Calculated properties

At the BEEF-vdW on rev-vdW-DF2 geometries level, an ordered monolayer of the carboxylic acid C9H18O2 (R-COOH → RCOO* + ½ H2, R = octyl) on bare W(110) (4.72 molecules per nm², 1 per cell) (remark: not checked against measurements; a carboxylate has bent over, and binds through its carbon too) shows an energy of reaction per attached molecule starting from the unfunctionalised substrate and the gas (negative if downhill) of -2.06 eV. According to r2SCAN+rVV10, the reaction O-SiH2(NHtBu)* + MeOH → O-SiH2(OMe)* + tBuNH2 (co-reactant's ligand exchange; following O-H* + SiH2(NHtBu)2 → O-SiH2(NHtBu)* + tBuNH2; the grafted Si is bonded to one O of the surface) on (101) face of α-cristobalite (SiO2) bearing 4.9 single silanols (≡Si–OH) per square nanometre (in-plane supercell area of 1.63 nm²) (remark: the saddle covers only part of the step; charges from the smooth valence density) has a q_Bader(reacting Si) at the TS of 2.92 e and a q_Bader(reacting N) at the TS of -1.47 e. According to DFT-r2SCAN, substitutional Ga on the Ru site in amorphous Ru80P20 (averaged over sites) (remark: not checked against measurements; a learned potential made the glass; sites were chosen for an easy hop of the host's atom) has a binding energy with an adjacent ruthenium vacancy, positive when binding is favorable of 0.24 eV. At the r2SCAN molecular dynamics level, the recoil ejection of GaCl from the surface of rearranged form of bare β-Ga2O3(010), then modified (O replaced by 2 Cl: 0.7 per nm²) (collective outward surface-normal recoil of 10.31 eV on GaCl with its co-shared ligands, 3 Ga-O and 1 Cl-Ga substrate bonds, Ga 0.93 Å below the highest atom, 1.37 nm² cell, 0 K, one trajectory, ejecta = kicked atoms and ligands that came along, less those that separated) shows a Δz_frag at t = 148.15 fs of 3.53 Å and a Δz_frag at t = 193.15 fs of 4.03 Å. According to PBEsol on HSE06 geometries, a Ti–Si defect pair (TiHf–SiHf) in o-hafnium dioxide (Pca2_1) (charge +1, spin 1/2, about C1 symmetry, nucleus: O with 1 Si at 1.86 Å and 2 Hf at 2.08 to 2.21 Å, 2.27 Å from the atom with the most spin) (remark: a lower, rearranged state exists; the electron may be partly the host's own) has an a_iso(¹⁷O) of -30.2 MHz, an anisotropic part b of the ¹⁷O hyperfine interaction (A∥ = a_iso + 2b) of -41.5 MHz, a nuclear quadrupole coupling constant of ¹⁷O of -2.99 MHz and a local spin population from Voronoi analysis of 0.261 electrons. At the r2SCAN+rVV10//rev-vdW-DF2 level, CH3CHC adsorbate on D0₂₃-type ZrAl3(110), Al termination (remark: the same calculation in rev-vdW-DF2 missed its lab check) shows a formation energy relative to CH4(g) and H2(g) of 3.20 eV. At the TASK level, an O vacancy near the interface of nitrided SiO2 on 4H-SiC(11-20) (5.3 Å into the amorphous SiO2 from interface 1, at a site bonded to 2 Si) (remark: one site in one model; shallow levels aren't counted) shows a lowest-energy charge state throughout the 4H-SiC gap of 0.00 e. According to HISS, Cl_O in amorphous In-Ga oxide (In:Ga = 1:2) (on a threefold-coordinated O site with Ga (1.94, 1.97 Å) and In (2.19 Å) neighbors in the pristine host) (remark: a learned potential made the glass; not checked against measurements; one site in one model) has a reaction energy Er for occupying the vacant O site from ½Cl2 (charge state going from +2 to +1, electron chemical potential at the CBM, negative if downhill) of -1.73 eV.